HSE06-D3//r2SCAN+rVV10 predicts that Sn(NMe2)4 adsorbed on 4H-SiC(0001), with one H on each top Si atom (adsorbed without dissociation, 1.02/nm²) (remark: not checked against measurements) has an adsorption energy, defined as E(adsorbate/surface) − E(surface) − E(free adsorbate) of -0.71 eV.
RPBE//rev-vdW-DF2 predicts that the reaction AlH2(iPr-amd)* → AlH(iPr-amd)* + H* on Al-terminated θ-CuAl2(001) (iPr-amd: N,N'-diisopropylacetamidinate) (remark: the top lies below the separated reactants or products) has an Ea,app (from the gas-phase reactant) of -0.34 eV.
DFT-r2SCAN predicts that an O vacancy near the interface of SiO2 on Si(001) under 1.5% biaxial compression (2.7 Å into the amorphous SiO2 from interface 1, at a site bonded to 2 Si, Fermi level at the VBM of Si, against O2 molecules) (remark: one site in one model; not checked against measurements) has a ΔHf (q = 0) of 5.51 eV.
ωB97M-V//ωB97X-D3(BJ) gives gaseous Ir(OMe) (name: methoxoiridium) a ground-state spin multiplicity (2S + 1) of 3.
r2SCAN+rVV10 gives the reaction O-Zr(C5H5)(NMe2)2* + H2O → O-Zr(C5H5)(NMe2)(OH)* + HNMe2 (co-reactant's ligand exchange; following O-H* + ZrCp(NMe2)3 → O-Zr(C5H5)(NMe2)2* + HNMe2; the grafted Zr is bonded to two O of the surface) on hydroxylated m-ZrO2(-111) (4.5 bridging OH nm⁻²) (slab model with a 1.33 nm² lateral cell) (remark: this method missed its lab check on barriers; a higher saddle may lie on the way; the barrier may be largely the molecule's release from another site) an activation barrier from the adsorbed state of 1.67 eV, a saddle-point energy relative to the separated reactants of 0.49 eV and a ΔE‡_rev (adsorbed products) of 0.81 eV.
r2SCAN on r2SCAN+rVV10 geometries predicts that an F atom (bonded to 3 Hf of the surface) of reacted F2 (split into 2 × F (on Hf)) on bare monoclinic-phase HfO2 (-111) substrate (adsorbed at an areal density of 0.76/nm²) (remark: other products may be lower) has an atoms-in-molecules (AIM) charge on F in the ground state of -0.77 e, a F Bader charge (core-hole state, incl. hole charge) of -0.01 e and a gain in QTAIM electron population of the adsorbate due to the core hole (exaggerates the charge transfer) of 0.24.
a collision-limit estimate on ωB97M-V//PBE0-D3(BJ) gives the gas-phase reaction CaH2 → CaH + H (remark: not checked against measurements) a common logarithm of an upper bound on the high-pressure-limit rate constant in s⁻¹ at 200 °C of -13.6, a common logarithm of an upper bound on the high-pressure-limit rate constant in s⁻¹ at 300 °C of -8.6 and a common logarithm of an upper bound on the high-pressure-limit rate constant in s⁻¹ at 400 °C of -5.0.
DFT-r2SCAN predicts that an O atom (bonded to 1 In, 2 Ga and 1 Zn; 3.29 Å from the defect) at an O vacancy holding one H (charge -1; as H on metal; the missing O was bonded to 2 In and 1 Ga; nearest metals Ga at 2.1 Å, Ga at 2.3 Å, In at 2.6 Å, In at 2.8 Å and In at 3.5 Å) in a-InGaZnO4 (remark: not checked against measurements; a learned potential made the glass; it may ionize in a larger cell; metals trap two of the electrons, and in HSE06 such forms are almost never as stable as charge +1; without the cell's charged background, about 0.2 eV higher per unit of positive charge; with the core hole its sign may differ) has an O 1s binding energy shift in the initial-state approximation, relative to the O mean in the pristine film of -0.04 eV and an initial-state contribution to the O 1s binding energy shift, referenced to the same atom with no defect present of 0.03 eV.
rev-vdW-DF2 gives the reaction SiCl3F* → SiCl2F* + Cl* on Ru/Si-terminated CsCl-type RuSi(110) (remark: this method missed its lab check; DFT didn't follow the whole path) an activation energy from the adsorbed reactant of 0.61 eV and an Ea,app (from the gas-phase reactant) of 0.21 eV.
HSE06 at r2SCAN's lattice predicts that an interstitial N atom (N_i) in diamond cubic silicon (C2-symmetric defect with net charge -1) has a ⟨d(N–Si)⟩ (defect N, 2 neighbors, 64-site cell, 1 k-point) of 1.644 Å.
r2SCAN+rVV10 predicts that a shorted capacitor of tetragonal (P4mm) BaTiO3 (001) between Co-ended CoAl(001) electrodes (16 cation planes thick, ending in TiO2 below and BaO above, CsCl-type CoAl strained to fit the film, abrupt single-domain model, polarized toward the top interface, planes counted from the interface that the polarization points away from) (remark: not checked against measurements) has a layer-projected DOS at the Fermi energy, cation layer 1 of 0.19 per eV per cation, a layer-projected DOS at the Fermi energy, cation layer 2 of 0.0073 per eV per cation, a layer-projected DOS at the Fermi energy, cation layer 3 of 0.016 per eV per cation, a layer-projected DOS at the Fermi energy, cation layer 4 of 0.00024 per eV per cation, a layer-projected DOS at the Fermi energy, cation layer 5 of 0.0016 per eV per cation and a layer-projected DOS at the Fermi energy, cation layer 6 of 2.2e-05 per eV per cation.
RPBE//rev-vdW-DF2 predicts that BN adsorbed on Al-terminated γ-TiAl(110) (remark: the same calculation in rev-vdW-DF2 missed its lab check) has a formation energy referenced to gas-phase BH3, NH3 and H2 of -0.83 eV.